{"formula": "scandium selenide (ScSe₂)", "case": "(001)-cut slab, thickness ≈ 10 Å, Te substituted for the outermost Se", "xc": "HSEsol", "ionization potential [eV]": 4.77}
{"formula": "wolframite-type gallium tantalate(001) slab", "case": "slab thickness = 7.4 Å", "xc": "HSE", "ionization potential [eV]": 7.84}
{"formula": "hexagonal Sr₃CoC₃N₃(0001) slab", "sg": "P6₃/m, hexagonal", "case": "slab thickness = 8.0 Å", "xc": "GGA-PBEsol", "ionization potential [eV]": 2.19}
{"formula": "trigonal MnPbTeO₆(112̄0) slab", "sg": "P312, trigonal", "case": "slab thickness = 7.7 Å", "xc": "GGA-PBEsol", "remark": "not the ground state", "ionization potential [eV]": 5.96}
{"formula": "trigonal LaZrSbO₆(112̄0) slab", "sg": "P312, trigonal", "case": "slab thickness = 10.8 Å", "xc": "HSE", "ionization potential [eV]": 7.78}
{"formula": "YAuO2", "sg": "R-3m", "case": "(11-20) surface, 12.4 Å film", "xc": "GGA-PBEsol", "ionization potential [eV]": 4.35}
{"formula": "orthorhombic LaTaN₂O(010) slab", "sg": "Pbcm, orthorhombic", "case": "slab thickness = 8.4 Å", "xc": "HSE", "ionization potential [eV]": 5.74}
{"formula": "monoclinic Ga₂SSeTe(010) slab", "sg": "Cc, monoclinic", "case": "slab thickness = 13.7 Å", "xc": "sX-LDA", "ionization potential [eV]": 5.99}
{"formula": "cadmium zinc sulfide (CdZnS₂)", "case": "(110)-cut slab, t_film ≈ 10 Å, surface ∥ parent {21-30}_hex", "xc": "GGA-PBEsol", "ionization potential [eV]": 5.90}
{"formula": "orthorhombic arsenic dioxide", "sg": "Pnma, orthorhombic", "case": "isolated sheet, 1 monolayer", "xc": "TASK", "ionization potential [eV]": 9.17}
{"formula": "Cs3Au2Br", "sg": "P4/mmm", "case": "(110) surface, 8.9 Å film", "xc": "r²SCAN", "ionization potential [eV]": 4.19}
{"formula": "Ge2Si5C", "sg": "Cm", "case": "(010) surface, 7.3 Å film", "xc": "HSEsol", "ionization potential [eV]": 5.08}
{"formula": "monoclinic In₄GaAs₄Sb(010) slab", "sg": "Cm, monoclinic", "case": "slab thickness = 6.5 Å", "xc": "LDA", "ionization potential [eV]": 5.01}
{"formula": "monoclinic hafnium zirconium vanadium sulfide (HfZrVS₆)", "sg": "Cm, monoclinic", "case": "isolated sheet, 1 monolayer", "xc": "r2SCAN+D3(BJ)-ATM", "ionization potential [eV]": 6.42}
{"formula": "rhombohedral MgCd₄S₂Te₃(112̄0) slab", "sg": "R3m, rhombohedral", "case": "slab thickness = 8.8 Å", "xc": "BEEF-vdW", "ionization potential [eV]": 5.78}
{"formula": "trigonal SrPtPoO₆(112̄0) slab", "sg": "P312, trigonal", "case": "slab thickness = 10.8 Å", "xc": "r2SCAN+D3(BJ)", "ionization potential [eV]": 6.05}
{"formula": "tetragonal silver cadmium gallium selenide (AgCd₂GaSe₄)", "sg": "I4̄2m, tetragonal", "case": "(100) surface plane, slab thickness = 9.0 Å", "xc": "LDA", "ionization potential [eV]": 5.79}
{"formula": "LaTaO4", "sg": "I41/a", "case": "(101) surface, 14.6 Å film", "xc": "vdW-DF-C09", "ionization potential [eV]": 5.18}
{"formula": "rhombohedral lead cadmium tin sulfide (Pb₃CdSnS₅)", "sg": "R3m, rhombohedral", "case": "(112̄0) surface plane, slab thickness = 6.1 Å", "xc": "r²SCAN", "ionization potential [eV]": 4.52}
{"formula": "SrMnTeO6", "sg": "P312", "case": "(11-20) surface, 7.6 Å film", "xc": "BEEF-vdW", "ionization potential [eV]": 5.98}
{"formula": "tetragonal thallium periodate(100) slab", "sg": "I4₁/a, tetragonal", "case": "slab thickness = 8.8 Å", "xc": "HSE", "ionization potential [eV]": 8.05}
{"formula": "WMo₄S₄Se₆", "case": "isolated sheet", "xc": "GGA-PBEsol", "remark": "doubtful", "ionization potential [eV]": 5.66}
{"formula": "monoclinic ScCuSSe(100) slab", "sg": "C2/m, monoclinic", "case": "slab thickness = 12.4 Å", "xc": "r2SCAN+D3(BJ)", "ionization potential [eV]": 4.81}
{"formula": "K2Ag2GeSe4", "sg": "Fddd", "case": "(010) surface, 13.7 Å film", "xc": "SG4", "ionization potential [eV]": 4.94}
{"formula": "hexagonal vanadium gallium oxide (VGaO₃)", "sg": "P6₃/mmc, hexagonal", "case": "(101̄0) surface plane, slab thickness = 5.5 Å", "xc": "HSE", "ionization potential [eV]": 6.17}
{"formula": "monoclinic titanium mercury bromide (Ti₂HgBr₄)", "sg": "C2/m, monoclinic", "case": "(010) surface plane, slab thickness = 6.9 Å", "xc": "r²SCAN", "ionization potential [eV]": 4.55}
{"formula": "Sc₅SbSe₅", "case": "(100)-cut slab, about 12 Å thick, orientation given in the ordered crystal's axes, with bismuth in place of the outermost scandium", "xc": "GGA-PBEsol", "ionization potential [eV]": 4.06}
{"formula": "monoclinic iron gold antimonide (FeAuSb₄)", "sg": "P2₁/c, monoclinic", "case": "(001) surface plane, slab thickness = 12.9 Å", "xc": "HSE12", "ionization potential [eV]": 4.27}
{"formula": "alpha-zirconium nitride chloride", "sg": "Pmmn, orthorhombic", "case": "isolated sheet, 2-layer", "xc": "LDA", "ionization potential [eV]": 6.74}
{"formula": "orthorhombic magnesium zinc selenide (MgZnSe₂)", "sg": "Pmc2₁, orthorhombic", "case": "(010) surface plane, slab thickness = 14.2 Å", "xc": "MS0", "ionization potential [eV]": 6.02}
{"formula": "GaAlSb2", "sg": "Pmn21", "case": "(100) surface, 17.3 Å film", "xc": "GGA-PBEsol", "ionization potential [eV]": 4.65}
{"formula": "tetragonal calcium tin sulfide (CaSnS₂)", "sg": "P4/nmm, tetragonal", "case": "(100) surface plane, slab thickness = 8.1 Å", "xc": "HSE", "ionization potential [eV]": 5.01}